PET-OMat-S+D3(BJ) (machine-learned potential) predicts that rhombohedral Ba<sub>2</sub>CaV<sub>2</sub>O<sub>8</sub> (No. 166) has a mean atomic volume of 15.4 A^3/atom.
HSE06 predicts that TaCr2SiC4 (P3m1) (at 4.5 GPa) (remark: without LO-TO splitting) has a highest-frequency Γ mode without LO–TO splitting of 745 1/cm.